Calculated properties

| formula | system | theory | remark | result |
|---|---|---|---|---|
| aqueous reaction with reactants H2O2 and GeH2(GeH3)2 and products GeH2(OOH)(GeH3) and GeH4 | undissociated molecules at 1 mol/L in pure water, no explicit solvent | ωB97M-V/C-PCM//B3LYP-D4 | checked against only a few measurements | change in Gibbs energy on reaction at 25 °C 16.7 kJ/mol |
| the gas-phase dissociative ionization e⁻ + TiCl(NH2)3 → Ti(NH2)3⁺ + Cl + 2 e⁻ | - | r2SCAN-D4//ωB97X-D3(BJ) | not checked against measurements | 0 K thermochemical limit for the reaction 10.91 eV |